Q: What does r²SCAN+rVV10 give for the 6-cation-layer rutile (P42/mnm) SnO2(101) slab in vacuum (HF adsorbed on both faces, 3 per 27 Å² on each) (remark: not checked against measurements)?
A: The Bader group charge averaged over surface OH species with 2-fold cation coordination is -0.61 e.